Relaxed structures from a DFT study of CH3NCH2 adsorbed on Si-terminated NbSi2(10-12) precovered with 13.7 Si per nm²

They can include metastable forms and reference structures, such as a clean host or a free molecule. Learned potentials proposed many of the starting structures, and made any amorphous part.

A slab (C2H5NNb27Si81), relaxed in rev-vdW-DF2 with the first 45 atoms held:
116
Lattice="14.3393 0 0 -4.658 10.7008 0 0 0 25" pbc="T T F"
Si 10.837 1.617 6
Si 6.56 2.243 6.037
Si -0.275 5.184 6
Si 9.787 5.81 6.037
Si 2.952 8.751 6
Si -1.325 9.377 6.037
Si 13.782 0.504 6.487
Si 2.67 4.071 6.487
Si 5.897 7.638 6.487
Nb 8.364 0.541 6.881
Si 4.105 1.081 6.863
Nb 11.592 4.108 6.881
Si 7.332 4.648 6.863
Nb 0.479 7.674 6.881
Si 10.559 8.215 6.863
Nb 0.284 2.986 7.313
Nb 3.511 6.553 7.313
Nb 6.738 10.12 7.313
Nb 1.702 0.082 7.744
Nb 4.929 3.648 7.744
Nb 8.156 7.215 7.744
Si 9.119 3.031 7.763
Si -1.993 6.598 7.763
Si 1.234 10.165 7.763
Si 12.238 1.901 8.138
Si 1.126 5.468 8.138
Si 4.353 9.035 8.138
Si 6.803 2.023 8.588
Si 2.526 2.649 8.626
Si 10.03 5.59 8.588
Si 5.753 6.216 8.626
Si -1.082 9.157 8.588
Si 8.981 9.783 8.626
Si 9.748 0.911 9.076
Si -1.364 4.478 9.076
Si 1.863 8.045 9.076
Nb 4.331 0.947 9.47
Si 0.071 1.487 9.451
Nb 7.558 4.514 9.47
Si 3.298 5.054 9.451
Nb 10.785 8.081 9.47
Si 6.525 8.621 9.451
Nb 10.589 3.393 9.901
Nb -0.523 6.96 9.901
Nb 2.704 10.526 9.901
Nb 11.994 0.48 10.302
Si 5.089 3.438 10.327
Nb 0.883 4.064 10.331
Si 8.291 6.989 10.334
Si -2.807 10.554 10.303
Nb 4.118 7.636 10.39
Si 8.218 2.262 10.727
Si 11.455 5.846 10.692
Si 0.31 9.427 10.691
Si 2.793 2.442 11.149
Si 12.852 3.057 11.144
Si 9.24 9.572 11.125
Si 5.992 5.975 11.214
Si 1.726 6.643 11.179
Si 4.951 10.145 11.195
Si 8.992 4.875 11.616
Si -2.137 8.428 11.637
Si 5.755 1.317 11.677
Nb 0.305 1.323 12.104
Nb 3.499 4.939 12.079
Si -0.742 5.477 12.092
Si 2.455 9.03 12.056
Si 10.396 1.91 12.154
Nb 6.8 8.467 12.185
Nb 3.322 0.239 12.404
Nb 6.61 3.74 12.444
Nb 9.8 7.378 12.429
Si 12.242 0.194 12.834
Si 1.223 3.718 12.855
Nb 11.203 4.465 12.905
Nb 0.059 8.01 12.887
Nb 7.977 0.826 12.985
Si 4.325 7.439 13.047
Si 4.269 2.701 13.254
Si -3.564 9.705 13.282
Si 7.471 6.075 13.355
Si 0.949 10.374 13.543
Si 12.706 2.466 13.55
Si 8.89 3.287 13.669
Si 1.571 5.937 13.666
Si -2.227 6.791 13.695
Si 5.415 10.158 13.83
Si 8.558 8.701 14.362
Si 1.485 1.923 14.497
Si 4.104 5.512 14.623
Si 13.916 0.365 14.748
Si 6.276 7.685 14.726
Si -1.592 9.763 14.711
Si 9.421 6.359 14.783
Si 6.053 4.213 14.877
Si 3.359 9.072 14.86
Si 3.7 1.34 15.188
Si 1.3 7.761 15.22
Si 12.573 4.027 15.329
Si 0.689 4.125 15.275
Si 6.652 0.22 15.531
Si 10.139 4.258 15.531
Si 8.416 1.826 15.591
Si -1.11 7.672 15.627
Si 10.463 0.623 15.909
Si 12.569 1.709 16.235
Si 2.266 5.76 16.19
Si 5.177 9.023 16.418
N 6.628 3.954 16.477
C 7.601 2.961 16.933
H 5.338 5.451 17.246
H 8.429 3.469 17.469
C 6.099 4.738 17.595
H 7.107 2.286 17.662
H 6.912 5.308 18.08
H 5.638 4.075 18.349

A slab (C2H5NNb27Si81), relaxed in rev-vdW-DF2 with the first 45 atoms held:
116
Lattice="14.3393 0 0 -4.658 10.7008 0 0 0 25" pbc="T T F"
Si 10.837 1.617 6
Si 6.56 2.243 6.037
Si -0.275 5.184 6
Si 9.787 5.81 6.037
Si 2.952 8.751 6
Si -1.325 9.377 6.037
Si 13.782 0.504 6.487
Si 2.67 4.071 6.487
Si 5.897 7.638 6.487
Nb 8.364 0.541 6.881
Si 4.105 1.081 6.863
Nb 11.592 4.108 6.881
Si 7.332 4.648 6.863
Nb 0.479 7.674 6.881
Si 10.559 8.215 6.863
Nb 0.284 2.986 7.313
Nb 3.511 6.553 7.313
Nb 6.738 10.12 7.313
Nb 1.702 0.082 7.744
Nb 4.929 3.648 7.744
Nb 8.156 7.215 7.744
Si 9.119 3.031 7.763
Si -1.993 6.598 7.763
Si 1.234 10.165 7.763
Si 12.238 1.901 8.138
Si 1.126 5.468 8.138
Si 4.353 9.035 8.138
Si 6.803 2.023 8.588
Si 2.526 2.649 8.626
Si 10.03 5.59 8.588
Si 5.753 6.216 8.626
Si -1.082 9.157 8.588
Si 8.981 9.783 8.626
Si 9.748 0.911 9.076
Si -1.364 4.478 9.076
Si 1.863 8.045 9.076
Nb 4.331 0.947 9.47
Si 0.071 1.487 9.451
Nb 7.558 4.514 9.47
Si 3.298 5.054 9.451
Nb 10.785 8.081 9.47
Si 6.525 8.621 9.451
Nb 10.589 3.393 9.901
Nb -0.523 6.96 9.901
Nb 2.704 10.526 9.901
Nb 11.988 0.491 10.338
Si 5.107 3.444 10.343
Nb 0.884 4.075 10.345
Si 8.316 7.002 10.316
Si -2.808 10.539 10.305
Nb 4.118 7.641 10.366
Si 8.202 2.269 10.747
Si 11.465 5.829 10.71
Si 0.298 9.428 10.694
Si 2.762 2.424 11.098
Si 12.862 3.035 11.137
Si 9.25 9.57 11.147
Si 4.954 10.145 11.146
Si 5.973 5.976 11.166
Si 1.724 6.639 11.165
Si 5.759 1.324 11.638
Si 9.02 4.852 11.59
Si -2.116 8.393 11.639
Nb 3.528 4.974 12.046
Si 2.459 9.014 12.034
Nb 0.358 1.327 12.136
Si 10.395 1.917 12.121
Si -0.737 5.486 12.11
Nb 6.778 8.484 12.131
Nb 3.351 0.213 12.379
Nb 9.809 7.346 12.457
Nb 6.514 3.79 12.618
Si 12.299 0.16 12.928
Si 1.225 3.788 12.882
Nb 0.093 8.025 12.928
Nb 11.216 4.412 12.956
Si 4.352 7.544 13.009
Nb 7.949 0.88 13.097
Si 7.554 6.162 13.099
Si 4.111 2.692 13.164
Si -3.559 9.691 13.293
Si 12.857 2.502 13.538
Si 8.886 3.347 13.636
Si 0.962 10.418 13.595
Si 1.718 6.011 13.687
Si 5.449 10.214 13.734
Si -2.215 6.745 13.751
Si 4.476 5.532 14.449
Si 8.519 8.717 14.353
Si 1.65 2.022 14.493
Si 6.142 2.033 14.726
Si 6.287 7.58 14.711
Si 3.351 9.339 14.668
Si -1.576 9.622 14.681
Si 14.104 0.347 14.772
Si 9.505 6.265 14.85
Si 3.81 1.141 15.091
Si 6.94 5.147 15.201
Si 1.453 7.859 15.233
Si 0.864 4.208 15.317
Si -1.61 3.915 15.418
Si 9.007 1.755 15.485
Si 10.237 4.093 15.569
Si -0.994 7.584 15.646
Si 11.009 0.547 15.791
Si 2.584 5.809 16.108
Si 5.247 9.182 16.156
N 6.502 2.357 16.402
Si 13.005 1.666 16.456
C 7.782 1.928 16.945
H 4.646 3.233 16.914
C 5.549 2.83 17.396
H 7.703 0.96 17.485
H 8.167 2.678 17.662
H 6.001 3.641 17.993
H 5.242 2.016 18.08

A slab (C2H5NNb27Si81), relaxed in rev-vdW-DF2 with the first 45 atoms held:
116
Lattice="14.3393 0 0 -4.658 10.7008 0 0 0 25" pbc="T T F"
Si 10.837 1.617 6
Si 6.56 2.243 6.037
Si -0.275 5.184 6
Si 9.787 5.81 6.037
Si 2.952 8.751 6
Si -1.325 9.377 6.037
Si 13.782 0.504 6.487
Si 2.67 4.071 6.487
Si 5.897 7.638 6.487
Nb 8.364 0.541 6.881
Si 4.105 1.081 6.863
Nb 11.592 4.108 6.881
Si 7.332 4.648 6.863
Nb 0.479 7.674 6.881
Si 10.559 8.215 6.863
Nb 0.284 2.986 7.313
Nb 3.511 6.553 7.313
Nb 6.738 10.12 7.313
Nb 1.702 0.082 7.744
Nb 4.929 3.648 7.744
Nb 8.156 7.215 7.744
Si 9.119 3.031 7.763
Si -1.993 6.598 7.763
Si 1.234 10.165 7.763
Si 12.238 1.901 8.138
Si 1.126 5.468 8.138
Si 4.353 9.035 8.138
Si 6.803 2.023 8.588
Si 2.526 2.649 8.626
Si 10.03 5.59 8.588
Si 5.753 6.216 8.626
Si -1.082 9.157 8.588
Si 8.981 9.783 8.626
Si 9.748 0.911 9.076
Si -1.364 4.478 9.076
Si 1.863 8.045 9.076
Nb 4.331 0.947 9.47
Si 0.071 1.487 9.451
Nb 7.558 4.514 9.47
Si 3.298 5.054 9.451
Nb 10.785 8.081 9.47
Si 6.525 8.621 9.451
Nb 10.589 3.393 9.901
Nb -0.523 6.96 9.901
Nb 2.704 10.526 9.901
Nb 11.994 0.477 10.319
Si 5.086 3.434 10.305
Nb 0.885 4.069 10.338
Si 8.327 7.013 10.346
Nb 4.115 7.629 10.32
Si -2.799 10.555 10.312
Si 8.209 2.273 10.698
Si 11.456 5.837 10.709
Si 0.315 9.423 10.699
Si 12.849 3.058 11.147
Si 2.791 2.447 11.167
Si 5.967 5.995 11.167
Si 1.72 6.629 11.15
Si 9.256 9.566 11.172
Si 4.936 10.145 11.182
Si 8.986 4.896 11.629
Si 5.762 1.343 11.663
Si -2.135 8.402 11.663
Nb 3.529 4.941 12.043
Nb 0.343 1.355 12.087
Si 10.395 1.893 12.085
Si -0.752 5.499 12.119
Si 2.488 9.031 12.096
Nb 6.76 8.485 12.213
Nb 3.353 0.243 12.411
Nb 6.574 3.8 12.413
Nb 9.762 7.342 12.572
Si 12.194 0.216 12.89
Si 1.181 3.815 12.874
Nb 11.208 4.415 12.936
Si 4.161 7.42 12.917
Nb 0.084 8.031 12.921
Nb 8.001 0.847 12.96
Si 4.303 2.683 13.246
Si 7.447 6.17 13.218
Si -3.536 9.743 13.315
Si 12.79 2.49 13.544
Si 8.843 3.273 13.53
Si 1.006 10.423 13.556
Si 1.771 6.047 13.667
Si -2.21 6.785 13.756
Si 5.343 10.124 13.833
Si 8.646 8.923 14.296
Si 1.691 2.003 14.426
Si 4.428 5.448 14.495
Si 5.864 7.576 14.591
Si 14.075 0.563 14.663
Si -1.531 9.765 14.742
Si 6.835 4.684 15.009
Si 9.284 6.124 14.975
Si 3.876 1.329 15.201
Si 1.471 7.853 15.201
Si 3.248 9.515 15.215
Si 0.81 4.205 15.281
Si -1.712 3.991 15.373
Si 6.67 0.781 15.54
Si 8.807 1.851 15.476
Si 10.123 4.002 15.504
Si -0.985 7.666 15.635
Si 10.785 0.58 15.812
Si 2.504 5.794 16.111
C 8.796 8.512 16.186
Si 12.84 1.714 16.384
N 9.174 7.128 16.372
Si 5.255 9.104 16.404
H 9.571 9.197 16.598
H 7.854 8.747 16.722
H 9.509 5.632 17.814
C 9.197 6.684 17.757
H 8.197 6.778 18.219
H 9.909 7.293 18.341

A slab (C2H5NNb27Si81), relaxed in rev-vdW-DF2 with the first 45 atoms held:
116
Lattice="14.3393 0 0 -4.658 10.7008 0 0 0 25" pbc="T T F"
Si 10.837 1.617 6
Si 6.56 2.243 6.037
Si -0.275 5.184 6
Si 9.787 5.81 6.037
Si 2.952 8.751 6
Si -1.325 9.377 6.037
Si 13.782 0.504 6.487
Si 2.67 4.071 6.487
Si 5.897 7.638 6.487
Nb 8.364 0.541 6.881
Si 4.105 1.081 6.863
Nb 11.592 4.108 6.881
Si 7.332 4.648 6.863
Nb 0.479 7.674 6.881
Si 10.559 8.215 6.863
Nb 0.284 2.986 7.313
Nb 3.511 6.553 7.313
Nb 6.738 10.12 7.313
Nb 1.702 0.082 7.744
Nb 4.929 3.648 7.744
Nb 8.156 7.215 7.744
Si 9.119 3.031 7.763
Si -1.993 6.598 7.763
Si 1.234 10.165 7.763
Si 12.238 1.901 8.138
Si 1.126 5.468 8.138
Si 4.353 9.035 8.138
Si 6.803 2.023 8.588
Si 2.526 2.649 8.626
Si 10.03 5.59 8.588
Si 5.753 6.216 8.626
Si -1.082 9.157 8.588
Si 8.981 9.783 8.626
Si 9.748 0.911 9.076
Si -1.364 4.478 9.076
Si 1.863 8.045 9.076
Nb 4.331 0.947 9.47
Si 0.071 1.487 9.451
Nb 7.558 4.514 9.47
Si 3.298 5.054 9.451
Nb 10.785 8.081 9.47
Si 6.525 8.621 9.451
Nb 10.589 3.393 9.901
Nb -0.523 6.96 9.901
Nb 2.704 10.526 9.901
Si 5.086 3.433 10.318
Nb 0.886 4.069 10.339
Si 8.339 7.019 10.342
Nb 4.104 7.615 10.319
Si -2.8 10.551 10.317
Nb 11.99 0.472 10.361
Si 8.211 2.275 10.703
Si 11.462 5.84 10.706
Si 0.323 9.426 10.697
Si 2.789 2.439 11.159
Si 12.851 3.043 11.17
Si 5.953 5.989 11.18
Si 1.722 6.641 11.167
Si 9.252 9.563 11.159
Si 4.927 10.167 11.179
Si 9.005 4.913 11.618
Si 5.767 1.339 11.672
Si -2.135 8.415 11.658
Nb 3.501 4.932 12.038
Nb 0.334 1.338 12.113
Si 10.361 1.913 12.059
Si -0.747 5.493 12.102
Nb 6.755 8.479 12.065
Si 2.521 8.983 12.092
Nb 3.37 0.246 12.411
Nb 6.582 3.788 12.425
Nb 9.783 7.375 12.578
Si 1.191 3.757 12.868
Nb 11.231 4.397 12.907
Si 4.37 7.476 12.944
Nb 0.086 8.031 12.919
Si 12.044 0.179 13.031
Nb 8.011 0.827 12.965
Si 4.288 2.707 13.229
Si 7.404 6.193 13.223
Si -3.53 9.749 13.313
Si 8.858 3.319 13.529
Si 1.044 10.411 13.547
Si 12.817 2.45 13.594
Si 1.635 5.982 13.67
Si -2.203 6.758 13.748
Si 5.149 9.772 13.748
Si 8.49 8.997 14.206
Si 1.707 2.019 14.459
Si 4.079 5.669 14.52
Si -1.534 9.801 14.73
Si -0.147 0.532 14.803
Si 6.25 4.761 14.828
Si 9.23 6.195 14.904
Si 6.751 7.715 15.114
Si 3.901 1.353 15.194
Si 1.394 7.86 15.219
Si 0.743 4.196 15.29
Si 3.223 9.485 15.343
Si 8.917 1.841 15.414
Si -1.739 4.039 15.354
Si 10.963 0.619 15.495
Si 10.107 4.097 15.468
Si 6.754 0.815 15.566
Si -1.031 7.702 15.629
Si 2.327 5.834 16.17
N 7.839 6.603 16.255
Si 5.393 9.245 16.336
Si 12.875 1.786 16.387
C 7.079 5.334 16.495
H 7.753 4.568 16.917
H 6.278 5.53 17.231
H 8.882 8.147 17.258
C 8.367 7.205 17.502
H 9.081 6.513 17.977
H 7.54 7.416 18.198

A slab (C2H5NNb27Si81), relaxed in rev-vdW-DF2 with the first 45 atoms held:
116
Lattice="14.3393 0 0 -4.658 10.7008 0 0 0 25" pbc="T T F"
Si 10.837 1.617 6
Si 6.56 2.243 6.037
Si -0.275 5.184 6
Si 9.787 5.81 6.037
Si 2.952 8.751 6
Si -1.325 9.377 6.037
Si 13.782 0.504 6.487
Si 2.67 4.071 6.487
Si 5.897 7.638 6.487
Nb 8.364 0.541 6.881
Si 4.105 1.081 6.863
Nb 11.592 4.108 6.881
Si 7.332 4.648 6.863
Nb 0.479 7.674 6.881
Si 10.559 8.215 6.863
Nb 0.284 2.986 7.313
Nb 3.511 6.553 7.313
Nb 6.738 10.12 7.313
Nb 1.702 0.082 7.744
Nb 4.929 3.648 7.744
Nb 8.156 7.215 7.744
Si 9.119 3.031 7.763
Si -1.993 6.598 7.763
Si 1.234 10.165 7.763
Si 12.238 1.901 8.138
Si 1.126 5.468 8.138
Si 4.353 9.035 8.138
Si 6.803 2.023 8.588
Si 2.526 2.649 8.626
Si 10.03 5.59 8.588
Si 5.753 6.216 8.626
Si -1.082 9.157 8.588
Si 8.981 9.783 8.626
Si 9.748 0.911 9.076
Si -1.364 4.478 9.076
Si 1.863 8.045 9.076
Nb 4.331 0.947 9.47
Si 0.071 1.487 9.451
Nb 7.558 4.514 9.47
Si 3.298 5.054 9.451
Nb 10.785 8.081 9.47
Si 6.525 8.621 9.451
Nb 10.589 3.393 9.901
Nb -0.523 6.96 9.901
Nb 2.704 10.526 9.901
Nb 11.997 0.483 10.307
Si 5.084 3.43 10.303
Nb 0.883 4.069 10.343
Si 8.333 7.017 10.348
Nb 4.114 7.627 10.31
Si -2.805 10.553 10.318
Si 8.212 2.273 10.696
Si 11.451 5.84 10.708
Si 0.317 9.421 10.697
Si 1.723 6.624 11.15
Si 2.788 2.442 11.174
Si 12.851 3.067 11.15
Si 5.96 5.992 11.152
Si 9.224 9.549 11.195
Si 4.939 10.149 11.179
Si 8.978 4.902 11.627
Si 5.773 1.342 11.667
Si -2.131 8.399 11.659
Nb 3.542 4.94 12.049
Nb 0.32 1.34 12.119
Si 10.418 1.879 12.091
Si -0.751 5.498 12.116
Nb 6.726 8.48 12.149
Si 2.487 9.031 12.087
Nb 3.372 0.237 12.398
Nb 6.583 3.803 12.404
Nb 9.764 7.349 12.611
Si 12.241 0.171 12.863
Nb 8.016 0.825 12.949
Si 1.207 3.802 12.878
Si 4.159 7.433 12.901
Nb 0.096 8.024 12.92
Nb 11.188 4.443 12.95
Si 4.308 2.678 13.241
Si 7.431 6.196 13.185
Si -3.469 9.757 13.288
Si 8.845 3.244 13.516
Si 12.731 2.487 13.556
Si 1.018 10.419 13.562
Si 1.781 6.043 13.668
Si -2.194 6.807 13.763
Si 5.396 10.124 13.828
Si 1.634 2.012 14.477
Si 4.43 5.491 14.505
Si 5.876 7.602 14.558
Si 8.925 8.874 14.581
Si 14.032 0.535 14.675
Si -1.501 9.782 14.744
Si 9.174 5.949 14.941
Si 6.879 4.653 14.967
Si 3.836 1.358 15.202
Si 1.496 7.856 15.198
Si 3.299 9.502 15.197
Si -1.7 4.101 15.297
Si 0.808 4.228 15.282
Si 8.793 1.805 15.443
Si 10.145 3.906 15.526
Si 6.671 0.738 15.552
Si -0.955 7.685 15.638
Si 10.796 0.596 15.808
Si 2.508 5.803 16.123
N 8.967 8.388 16.243
Si 12.813 1.837 16.301
Si 5.327 9.101 16.395
C 9.228 6.99 16.531
H 10.229 6.871 16.998
H 8.483 6.573 17.236
H 8.797 10.269 17.215
C 8.941 9.205 17.447
H 9.899 9.102 17.989
H 8.124 8.885 18.119

A slab (Nb27Si81), relaxed in rev-vdW-DF2 with the first 45 atoms held:
108
Lattice="14.3393 0 0 -4.658 10.7008 0 0 0 25" pbc="T T F"
Si 10.837 1.617 6
Si 6.56 2.243 6.037
Si -0.275 5.184 6
Si 9.787 5.81 6.037
Si 2.952 8.751 6
Si -1.325 9.377 6.037
Si 13.782 0.504 6.487
Si 2.67 4.071 6.487
Si 5.897 7.638 6.487
Nb 8.364 0.541 6.881
Si 4.105 1.081 6.863
Nb 11.592 4.108 6.881
Si 7.332 4.648 6.863
Nb 0.479 7.674 6.881
Si 10.559 8.215 6.863
Nb 0.284 2.986 7.313
Nb 3.511 6.553 7.313
Nb 6.738 10.12 7.313
Nb 1.702 0.082 7.744
Nb 4.929 3.648 7.744
Nb 8.156 7.215 7.744
Si 9.119 3.031 7.763
Si -1.993 6.598 7.763
Si 1.234 10.165 7.763
Si 12.238 1.901 8.138
Si 1.126 5.468 8.138
Si 4.353 9.035 8.138
Si 6.803 2.023 8.588
Si 2.526 2.649 8.626
Si 10.03 5.59 8.588
Si 5.753 6.216 8.626
Si -1.082 9.157 8.588
Si 8.981 9.783 8.626
Si 9.748 0.911 9.076
Si -1.364 4.478 9.076
Si 1.863 8.045 9.076
Nb 4.331 0.947 9.47
Si 0.071 1.487 9.451
Nb 7.558 4.514 9.47
Si 3.298 5.054 9.451
Nb 10.785 8.081 9.47
Si 6.525 8.621 9.451
Nb 10.589 3.393 9.901
Nb -0.523 6.96 9.901
Nb 2.704 10.526 9.901
Nb 11.999 0.479 10.319
Si 5.094 3.432 10.319
Si 8.32 7.006 10.34
Si -2.812 10.548 10.317
Nb 0.89 4.074 10.353
Nb 4.112 7.648 10.351
Si 8.21 2.264 10.718
Si 11.466 5.839 10.702
Si 0.287 9.431 10.694
Si 2.774 2.437 11.125
Si 12.867 3.052 11.167
Si 5.947 5.969 11.153
Si 1.723 6.638 11.166
Si 9.248 9.546 11.179
Si 4.956 10.141 11.151
Si 5.75 1.294 11.64
Si 9.01 4.878 11.617
Si -2.144 8.406 11.654
Si 2.435 9.037 12.033
Nb 0.327 1.329 12.137
Si 10.439 1.881 12.093
Nb 3.54 4.986 12.08
Si -0.737 5.498 12.115
Nb 6.771 8.486 12.156
Nb 3.339 0.239 12.409
Nb 6.582 3.739 12.467
Nb 9.767 7.332 12.528
Si 12.3 0.199 12.882
Si 1.241 3.763 12.9
Nb 11.232 4.418 12.918
Nb 0.069 8.033 12.909
Nb 7.966 0.845 12.985
Si 4.249 7.518 12.959
Si 7.465 6.123 13.117
Si 4.187 2.715 13.167
Si -3.564 9.696 13.339
Si 8.946 3.254 13.524
Si 12.821 2.502 13.62
Si 0.992 10.429 13.633
Si 1.67 6.011 13.684
Si -2.228 6.79 13.733
Si 5.454 10.275 13.771
Si 8.494 8.715 14.402
Si 1.68 1.946 14.516
Si 4.432 5.635 14.571
Si 6.041 7.746 14.644
Si 6.443 2.252 14.746
Si 3.318 9.376 14.695
Si -1.484 9.754 14.722
Si 14.085 0.386 14.831
Si 6.694 4.779 15.056
Si 3.998 1.312 15.173
Si 8.786 6.265 15.186
Si 1.423 7.88 15.206
Si 0.837 4.185 15.315
Si -1.689 4.07 15.409
Si 10.098 4.215 15.461
Si -0.998 7.654 15.624
Si 8.787 2.097 15.683
Si 10.724 0.756 15.791
Si 2.5 5.853 16.117
Si 5.16 9.27 16.264
Si 12.814 1.768 16.355
